According to PET-MAD-S 1.6 (machine-learned potential), Mg4Ra4SbP3H4 in P3m1 has a stiffness matrix element C44 of 20.23 GPa, an ω_max(Γ) of the simulation cell of 1035 cm-1, an E_mix (ref. RaMgPH and RaMgSbH, both P3m1) of 5.507 meV atom⁻¹, a Hill-averaged Poisson ratio of 0.304, a longitudinal wave speed cL in a polycrystal of 3.549 km/s and a transverse sound velocity vt of the polycrystalline aggregate of 1.883 km/s. According to r²SCAN, Bi3Sr2Ba2LiO12 in Fmmm has a mh* (harmonic average over directions) of 1.211 m₀. According to PBEsol, the (100) surface of AlInSe2 in P-1 (14.8 Å film) has a specific surface energy of 0.49 J/m². At the PBEsol level, the (001) surface of Pt2Ta in I4/mmm (8.4 Å film) shows an electronic density of states near the Fermi level (within about 0.2 eV) of 0.785 states/eV per atom. According to rVV10, Nb4GeSe8 in C2/m has a volume of 22.5 Å^3/atom. At the r²SCAN level, Ga4Pt2RhBa in R-3m shows an electronic density of states near the Fermi level (within about 0.2 eV) of 0.461 states/eV per atom. At the HSE06 level, a substitutional Ag impurity at the Ca site (Ag_{Ca}) in double perovskite MoCaSr2O6 (1 in 4) shows a calculated HOMO-LUMO energy gap ΔEHL of 1.263 eV, a net magnetic moment of the simulation cell (spin only) of 1 μB and a maximum spin magnetic moment on a single atom of 0.500 μB. According to SOGGA, PdCrV2 in Ama2 (remark: doubtful) has an E_form of -0.05 eV atom⁻¹. According to HSE12s, the (001) surface of Sn4Ag3 in C2/m (11.1 Å film) has an electronic density of states near the Fermi level (within about 0.2 eV) of 0.303 states/eV per atom. According to HSE06, the (100) surface of CoRuTi2Si2 in Pmn21 (3.8 Å film) has a calculated energy gap of 0.00 eV. At the rigid-ion Morse (force field) level, the (110) surface of TiGeO4 in C2/m (3.5 Å film) shows a specific surface energy of 1.47 J/m². According to rev-vdW-DF2, NbTiSe in P4/nmm has an electronic density of states near the Fermi level (within about 0.4 eV) of 0.646 states/eV per atom.